Computed values

Crystal & Case & Theory & Remark & ΔE relative to the polar Pca2_1 film [meV per formula unit] \\
\hline
polar orthorhombic (Pca21) HfO2 & clamped to the polar phase's (101) plane at 0% biaxial strain, in its own lowest orientation & r²SCAN+rVV10 & not checked against measurements & 0.0 \\
Ge-substituted ZrO$_2$ with the tetragonal P42/nmc structure and an Ge cation fraction of 6.25% & in-plane lattice fixed to the polar phase's (111) plane at -2% biaxial strain, most stable orientation of this phase, one Zr$_{30}$Ge$_2$O$_{64}$ special quasirandom structure & HSE06 on r²SCAN+rVV10 geometries & the same calculation in r2SCAN+rVV10 missed its lab check & -40.8 \\
polar o-HfO$_2$ with 3.12% of the cations replaced by Ca and 1.56% of the O sites left vacant as compensation & in-plane lattice fixed to the polar phase's (111) plane at +1% biaxial strain, most stable orientation of this phase, one Hf$_{31}$CaO$_{63}$ special quasirandom structure & HSE06 on r²SCAN+rVV10 geometries & not checked against measurements & 0.0 \\
P21/c phase of ZrO$_2$ & coherent with the (001) plane of the polar phase at +1% biaxial strain, in its own most stable orientation & HSE06 on r²SCAN+rVV10 geometries & not checked against measurements & -57.0 \\
monoclinic (P21/c) ZrO2 with Ba on 3.12% of the cation sites and compensating vacancies on 1.56% of the O sites & clamped to the polar phase's (001) plane at +3% biaxial strain, in its own lowest orientation, one quasi-random Zr31BaO63 cell & LDA & not checked against measurements & -84.7 \\
antipolar orthorhombic (Pbca) Hf0.5Zr0.5O2 with Ce on 6.25% of the cation sites & clamped to the polar phase's (111) plane at -3% biaxial strain, in its own lowest orientation, one quasi-random Hf15Zr15Ce2O64 cell & r²SCAN+rVV10 & not checked against measurements & -15.0 \\
Ge-substituted Hf$_{0.5}$Zr$_{0.5}$O$_2$ with the tetragonal P42/nmc structure and an Ge cation fraction of 6.25% & in-plane lattice fixed to the polar phase's (001) plane at +1% biaxial strain, most stable orientation of this phase, one Hf$_{15}$Zr$_{15}$Ge$_2$O$_{64}$ special quasirandom structure & PBEsol & the same calculation in r2SCAN+rVV10 missed its lab check; the tetragonal cell is distorted, and is tetragonal only on average & 1.6 \\
antipolar orthorhombic (Pbca) HfO$_2$ doped with 3.12 cat.% Sr, charge-compensated by oxygen vacancies on 1.56% of the O sites & in-plane lattice fixed to the polar phase's (111) plane at +2% biaxial strain, most stable orientation of this phase, one Hf$_{31}$SrO$_{63}$ special quasirandom structure & PBEsol & not checked against measurements & -7.4 \\
monoclinic (P21/c) HfO2 with Al on 6.25% of the cation sites and compensating vacancies on 1.56% of the O sites & clamped to the polar phase's (111) plane at +1% biaxial strain, in its own lowest orientation, one quasi-random Hf30Al2O63 cell & r2SCAN & not checked against measurements; the monoclinic phase is strongly distorted & 9.5 \\
antipolar orthorhombic (Pbca) ZrO$_2$ doped with 6.25 cat.% Al, charge-compensated by oxygen vacancies on 1.56% of the O sites & in-plane lattice fixed to the polar phase's (001) plane at +1% biaxial strain, most stable orientation of this phase, one Zr$_{30}$Al$_2$O$_{63}$ special quasirandom structure & LDA & not checked against measurements & 2.8 \\
antipolar orthorhombic (Pbca) ZrO$_2$ doped with 6.25 cat.% Sc, charge-compensated by oxygen vacancies on 1.56% of the O sites & in-plane lattice fixed to the polar phase's (111) plane at +1% biaxial strain, most stable orientation of this phase, one Zr$_{30}$Sc$_2$O$_{63}$ special quasirandom structure & r²SCAN+rVV10 & not checked against measurements & -6.5 \\
t-ZrO$_2$:Y (P42/nmc) with 6.25% Y on the cation sublattice and 1.56% charge-compensating V_O on the O sublattice & in-plane lattice fixed to the polar phase's (001) plane at +2% biaxial strain, most stable orientation of this phase, one Zr$_{30}$Y$_2$O$_{63}$ special quasirandom structure & PBEsol & the same calculation in r2SCAN+rVV10 missed its lab check; the tetragonal cell is distorted, and is tetragonal only on average & 4.6 \\
tetragonal (P42/nmc) Hf0.5Zr0.5O2 with Y on 6.25% of the cation sites and compensating vacancies on 1.56% of the O sites & clamped to the polar phase's (001) plane at -2% biaxial strain, in its own lowest orientation, one quasi-random Hf15Zr15Y2O63 cell & LDA & the same calculation in r2SCAN+rVV10 missed its lab check & -11.2 \\
t-HfO$_2$:Ba (P42/nmc) with 3.12% Ba on the cation sublattice and 1.56% charge-compensating V_O on the O sublattice & in-plane lattice fixed to the polar phase's (111) plane at 0% biaxial strain, most stable orientation of this phase, one Hf$_{31}$BaO$_{63}$ special quasirandom structure & r²SCAN+rVV10 & this method missed its lab check; the tetragonal cell is distorted, and is tetragonal only on average & 51.1 \\
polar o-Hf$_{0.5}$Zr$_{0.5}$O$_2$ with 6.25% of the cations replaced by Ti & in-plane lattice fixed to the polar phase's (111) plane at +1% biaxial strain, most stable orientation of this phase, one Hf$_{15}$Zr$_{15}$Ti$_2$O$_{64}$ special quasirandom structure & PBEsol & not checked against measurements & 0.0 \\
Ce-doped m-ZrO$_2$ (P21/c), 6.25 cat% Ce & in-plane lattice fixed to the polar phase's (001) plane at -1% biaxial strain, most stable orientation of this phase, one Zr$_{30}$Ce$_2$O$_{64}$ special quasirandom structure & PBEsol & not checked against measurements & -29.7 \\
polar o-HfO$_2$ with 6.25% of the cations replaced by Si & in-plane lattice fixed to the polar phase's (001) plane at -1% biaxial strain, most stable orientation of this phase, one Hf$_{30}$Si$_2$O$_{64}$ special quasirandom structure & r²SCAN+rVV10 & not checked against measurements & 0.0 \\
Pbca-Hf$_{0.5}$Zr$_{0.5}$O$_2$ (antipolar orthorhombic polymorph) & in-plane lattice fixed to the polar phase's (001) plane at +3% biaxial strain, most stable orientation of this phase, one Hf$_{16}$Zr$_{16}$O$_{64}$ special quasirandom structure & LDA & not checked against measurements & -30.2 \\
tetragonal (P42/nmc) Hf0.5Zr0.5O2 with Gd on 6.25% of the cation sites and compensating vacancies on 1.56% of the O sites & clamped to the polar phase's (111) plane at -2% biaxial strain, in its own lowest orientation, one quasi-random Hf15Zr15Gd2O63 cell & r2SCAN & the same calculation in r2SCAN+rVV10 missed its lab check; the tetragonal cell is distorted, and is tetragonal only on average & -5.3 \\
Ti-doped m-ZrO$_2$ (P21/c), 6.25 cat% Ti & in-plane lattice fixed to the polar phase's (111) plane at -2% biaxial strain, most stable orientation of this phase, one Zr$_{30}$Ti$_2$O$_{64}$ special quasirandom structure & r²SCAN+rVV10 & not checked against measurements; the monoclinic phase is strongly distorted & -4.7 \\
antipolar orthorhombic (Pbca) Hf$_{0.5}$Zr$_{0.5}$O$_2$ doped with 6.25 cat.% Ga, charge-compensated by oxygen vacancies on 1.56% of the O sites & in-plane lattice fixed to the polar phase's (001) plane at -3% biaxial strain, most stable orientation of this phase, one Hf$_{15}$Zr$_{15}$Ga$_2$O$_{63}$ special quasirandom structure & HSE06 on r²SCAN+rVV10 geometries & not checked against measurements & -68.6 \\
antipolar orthorhombic (Pbca) Hf$_{0.5}$Zr$_{0.5}$O$_2$ doped with 6.25 cat.% Sc, charge-compensated by oxygen vacancies on 1.56% of the O sites & in-plane lattice fixed to the polar phase's (111) plane at -3% biaxial strain, most stable orientation of this phase, one Hf$_{15}$Zr$_{15}$Sc$_2$O$_{63}$ special quasirandom structure & PBEsol & not checked against measurements & -16.5 \\
t-HfO$_2$:Mg (P42/nmc) with 3.12% Mg on the cation sublattice and 1.56% charge-compensating V_O on the O sublattice & in-plane lattice fixed to the polar phase's (111) plane at 0% biaxial strain, most stable orientation of this phase, one Hf$_{31}$MgO$_{63}$ special quasirandom structure & r²SCAN+rVV10 & this method missed its lab check; the tetragonal cell is distorted, and is tetragonal only on average & 51.7 \\
HfO$_2$ in the antipolar Pbca structure with a cation-site Ce doping level of 6.25% & in-plane lattice fixed to the polar phase's (111) plane at -2% biaxial strain, most stable orientation of this phase, one Hf$_{30}$Ce$_2$O$_{64}$ special quasirandom structure & HSE06 on r²SCAN+rVV10 geometries & not checked against measurements & -11.4 \\
(Y, Nb):ZrO$_2$, antipolar orthorhombic Pbca, Y/(all cations) = 6.25%, Nb/(all cations) = 6.25% & in-plane lattice fixed to the polar phase's (001) plane at 0% biaxial strain, most stable orientation of this phase, one Zr$_{28}$Y$_2$Nb$_2$O$_{64}$ special quasirandom structure & HSE06 on r²SCAN+rVV10 geometries & not checked against measurements & -4.4 \\
Hf$_{0.5}$Zr$_{0.5}$O$_2$ in the antipolar orthorhombic Pbca structure with a non-compensated O vacancy content of 1.56% (per O site) & in-plane lattice fixed to the polar phase's (001) plane at -2% biaxial strain, most stable orientation of this phase, one Hf$_{16}$Zr$_{16}$O$_{63}$ special quasirandom structure & PBEsol & not checked against measurements & -43.0 \\
polar orthorhombic (Pca21) Hf0.5Zr0.5O2 with La on 6.25% of the cation sites and compensating vacancies on 1.56% of the O sites & clamped to the polar phase's (001) plane at -1% biaxial strain, in its own lowest orientation, one quasi-random Hf15Zr15La2O63 cell & r2SCAN & not checked against measurements & 0.0 \\
antipolar orthorhombic (Pbca) ZrO$_2$ doped with 3.12 cat.% Mg, charge-compensated by oxygen vacancies on 1.56% of the O sites & in-plane lattice fixed to the polar phase's (001) plane at +2% biaxial strain, most stable orientation of this phase, one Zr$_{31}$MgO$_{63}$ special quasirandom structure & HSE06 on r²SCAN+rVV10 geometries & not checked against measurements & -9.2 \\
polar o-ZrO$_2$ with 6.25% of the cations replaced by Si & in-plane lattice fixed to the polar phase's (111) plane at +1% biaxial strain, most stable orientation of this phase, one Zr$_{30}$Si$_2$O$_{64}$ special quasirandom structure & HSE06 on r²SCAN+rVV10 geometries & not checked against measurements; the polar phase is strongly distorted; the best-oriented polar phase is strongly distorted & 0.0 \\
Hf$_{0.5}$Zr$_{0.5}$O$_2$ in the antipolar Pbca structure with a cation-site Si doping level of 6.25% & in-plane lattice fixed to the polar phase's (111) plane at -1% biaxial strain, most stable orientation of this phase, one Hf$_{15}$Zr$_{15}$Si$_2$O$_{64}$ special quasirandom structure & LDA & not checked against measurements & 6.9 \\
antipolar orthorhombic (Pbca) Hf0.5Zr0.5O2 with Ca on 3.12% of the cation sites and compensating vacancies on 1.56% of the O sites & clamped to the polar phase's (111) plane at -2% biaxial strain, in its own lowest orientation, one quasi-random Zr16Hf15CaO63 cell & LDA & not checked against measurements & -20.0 \\
t-ZrO$_2$:Gd (P42/nmc) with 6.25% Gd on the cation sublattice and 1.56% charge-compensating V_O on the O sublattice & in-plane lattice fixed to the polar phase's (001) plane at +3% biaxial strain, most stable orientation of this phase, one Zr$_{30}$Gd$_2$O$_{63}$ special quasirandom structure & r²SCAN+rVV10 & this method missed its lab check; the tetragonal cell is distorted, and is tetragonal only on average & -10.5 \\